DFT results

DFT (r2SCAN) gives Ge3Si2O(PO4)6 (P-31c) a strongest infrared line between 770 and 1250 cm⁻¹ of 1116 cm⁻¹, a share of the strongest infrared line between 770 and 1250 cm⁻¹ in the strength of all of 12 %, a strength of the strongest infrared line between 770 and 1250 cm⁻¹ of 3769 km/mol per formula unit and a strength per volume of all the infrared lines between 770 and 1250 cm⁻¹ of 48.86 km/mol per Å³.

DFT (PBEsol) gives LiBO2 (Pna21) (window: 770 1250) (remark: with a line 82% as strong at 834 cm⁻¹) a strongest infrared line between 770 and 1250 cm⁻¹ of 885 cm⁻¹.

DFT (r2SCAN) predicts that Li₂O₃Si (Cmc2₁, #36) has a strongest infrared line between 770 and 1250 cm⁻¹ of 1036 cm⁻¹, a share of the strongest infrared line between 770 and 1250 cm⁻¹ in the strength of all of 18 %, a strength of the strongest infrared line between 770 and 1250 cm⁻¹ of 610 km/mol per formula unit and a strength per volume of all the infrared lines between 770 and 1250 cm⁻¹ of 26.91 km/mol per Å³.